compound; space group; system; theory; remark; result
orthorhombic NiCu3Al4; No. 47; [100] axis strained uniaxially by +3.6%; PBEsol; doubtful; energy difference ΔE with respect to the unstrained lattice 2.839 meV atom⁻¹
monoclinic LaTa3O9; No. 12; [010] axis strained uniaxially by +1%; PBEsol; -; "energy difference ΔE with respect to the unstrained lattice 0.869 meV atom⁻¹; uniaxial normal stress (compression negative) 2.134 GPa"
SnSi3O8; Pmmm; +2% biaxial strain in the (001) plane, other dimensions held; rigid-ion Morse (force field); -; "energy difference ΔE with respect to the unstrained lattice 16.35 meV atom⁻¹; average in-plane normal stress (+ tensile, − compressive) 13.52 GPa"
SnSi4C5; P3m1; -1% uniaxial strain along [1-100]; PET-MAD-S 1.6 (machine-learned potential); -; "energy difference ΔE with respect to the unstrained lattice 1.245 meV atom⁻¹; uniaxial normal stress (compression negative) -3.662 GPa"
trigonal ScAl2N3; No. 156; (0001) plane strained biaxially by -1%; PBEsol; -; "energy difference ΔE with respect to the unstrained lattice 2.948 meV atom⁻¹; average in-plane normal stress (+ tensile, − compressive) -3.926 GPa"
WMoO6; P4/n; +2.4% biaxial strain in the (001) plane; PET-MAD-S 1.6 (machine-learned potential); -; "energy difference ΔE with respect to the unstrained lattice 6.760 meV atom⁻¹; average in-plane normal stress (+ tensile, − compressive) 2.840 GPa"
tetragonal CoNiAl2; No. 123; (001) plane strained biaxially by +1%; EAM (force field); -; "energy difference ΔE with respect to the unstrained lattice 1.668 meV atom⁻¹; average in-plane normal stress (+ tensile, − compressive) 2.311 GPa"
alpha-PbO; P4/nmm; +2.25% biaxial strain in the (001) plane; LDA; -; "energy difference ΔE with respect to the unstrained lattice 7.784 meV atom⁻¹; average in-plane normal stress (+ tensile, − compressive) 2.850 GPa"
Sc3InGaN5; I4mm; -1% uniaxial strain along [001]; PBE; -; "energy difference ΔE with respect to the unstrained lattice 0.879 meV atom⁻¹; uniaxial normal stress (compression negative) -2.460 GPa"
Ge2Sb2Se2Te3; Cm; -0.75% biaxial strain in the (100) plane; PBEsol; -; "energy difference ΔE with respect to the unstrained lattice 1.257 meV atom⁻¹; average in-plane normal stress (+ tensile, − compressive) -0.877 GPa"
Cu2SnS3; Cc; -3% biaxial strain in the (001) plane, other dimensions held; PBE; -; "energy difference ΔE with respect to the unstrained lattice 20.21 meV atom⁻¹; average in-plane normal stress (+ tensile, − compressive) -5.381 GPa"
monoclinic Ge2SeTe; No. 11; shear strain of +3.6% between the [010] and [100] directions; rev-vdW-DF2; -; "energy difference ΔE with respect to the unstrained lattice 5.444 meV atom⁻¹; tangential stress 1.899 GPa"
orthorhombic Sr2Si; Pnma; +0.75% biaxial strain in the (010) plane; PET-MAD-S 1.6 (machine-learned potential); -; "energy difference ΔE with respect to the unstrained lattice 0.659 meV atom⁻¹; average in-plane normal stress (+ tensile, − compressive) 0.436 GPa"
InWO3; Pm-3m; +1.5% uniaxial strain along [001]; PBEsol; -; "energy difference ΔE with respect to the unstrained lattice 2.861 meV atom⁻¹; uniaxial normal stress (compression negative) 4.687 GPa"
orthorhombic PbHf3Se8; No. 65; [010] axis strained uniaxially by -1.5%; SevenNet-l3i5 (machine-learned potential); -; "energy difference ΔE with respect to the unstrained lattice 1.549 meV atom⁻¹; uniaxial normal stress (compression negative) -1.180 GPa"
monoclinic VWSi4; No. 12; (001) plane strained biaxially by +2%; MACE-MPA-0 (machine-learned potential); -; "energy difference ΔE with respect to the unstrained lattice 15.59 meV atom⁻¹; average in-plane normal stress (+ tensile, − compressive) 9.254 GPa"
orthorhombic WMo; No. 65; (001) plane strained biaxially by +1%; EAM (force field); -; "energy difference ΔE with respect to the unstrained lattice 4.853 meV atom⁻¹; average in-plane normal stress (+ tensile, − compressive) 4.835 GPa"
orthorhombic barium iodide; No. 62; [100] axis strained uniaxially by +0.75%; PET-OMat-S (machine-learned potential); -; "energy difference ΔE with respect to the unstrained lattice 0.139 meV atom⁻¹; uniaxial normal stress (compression negative) 0.134 GPa"
MgZnO2; Cmmm; +1.6% biaxial strain in the (001) plane, other dimensions held; PBE; -; "energy difference ΔE with respect to the unstrained lattice 4.458 meV atom⁻¹; average in-plane normal stress (+ tensile, − compressive) 3.400 GPa"
tetragonal lead titanium oxide (PbTiO3); No. 99; (100) plane strained biaxially by +1.2%; LDA; -; "energy difference ΔE with respect to the unstrained lattice 1.888 meV atom⁻¹; average in-plane normal stress (+ tensile, − compressive) 2.338 GPa"
trigonal GaAlAsSb; No. 156; shear strain of +3.6% between the [1-100] and [0001] directions; optB88-vdW; -; "energy difference ΔE with respect to the unstrained lattice 2.824 meV atom⁻¹; tangential stress 0.923 GPa"
trigonal SnSi7; No. 156; (0001) plane strained biaxially by +2%; PET-MAD-S 1.6 (machine-learned potential); -; "energy difference ΔE with respect to the unstrained lattice 9.307 meV atom⁻¹; average in-plane normal stress (+ tensile, − compressive) 3.332 GPa"
monoclinic Cr2TiS4; No. 12; [001] axis strained uniaxially by -1%; SevenNet-0 (machine-learned potential); -; "energy difference ΔE with respect to the unstrained lattice 0.518 meV atom⁻¹; uniaxial normal stress (compression negative) -0.951 GPa"
CrCl3; -; sheet, +1.5% biaxial strain in its plane; SevenNet-l3i5 (machine-learned potential); -; "energy difference ΔE with respect to the unstrained lattice 2.750 meV atom⁻¹; mean in-plane stress (σxx + σyy)/2 (negative in compression) 0.728 N/m"
monoclinic Ag5CuSn2; No. 6; (001) plane strained biaxially by +3%; PBE; -; energy difference ΔE with respect to the unstrained lattice 8.800 meV atom⁻¹
LaYGeI2; R3m; +1% biaxial strain in the (0001) plane; LDA; -; "energy difference ΔE with respect to the unstrained lattice 1.586 meV atom⁻¹; average in-plane normal stress (+ tensile, − compressive) 0.781 GPa"
monoclinic ZrTi3O8; No. 6; [100] axis strained uniaxially by +1%; PBEsol; -; "energy difference ΔE with respect to the unstrained lattice 0.199 meV atom⁻¹; uniaxial normal stress (compression negative) 0.443 GPa"
trigonal InGaSe2; No. 156; [11-20] axis strained uniaxially by +1.5%; rev-vdW-DF2; -; "energy difference ΔE with respect to the unstrained lattice 1.120 meV atom⁻¹; uniaxial normal stress (compression negative) 0.917 GPa"
orthorhombic Pb2ZrSnO6; No. 38; (100) plane strained biaxially by -3%; PBEsol; -; "energy difference ΔE with respect to the unstrained lattice 24.68 meV atom⁻¹; average in-plane normal stress (+ tensile, − compressive) -9.697 GPa"
monoclinic MgCdZn2O4; No. 6; (001) plane strained biaxially by -1.6%; SevenNet-l3i5 (machine-learned potential); -; "energy difference ΔE with respect to the unstrained lattice 3.092 meV atom⁻¹; average in-plane normal stress (+ tensile, − compressive) -2.289 GPa"
tetragonal Cd2SeS; No. 115; [100] axis strained uniaxially by -1%; Stillinger-Weber (force field); -; "energy difference ΔE with respect to the unstrained lattice 0.764 meV atom⁻¹; uniaxial normal stress (compression negative) -0.928 GPa"
TaSbO5; Amm2; -1.6% uniaxial strain along [010]; SevenNet-l3i5 (machine-learned potential); -; "energy difference ΔE with respect to the unstrained lattice 2.596 meV atom⁻¹; uniaxial normal stress (compression negative) -3.648 GPa"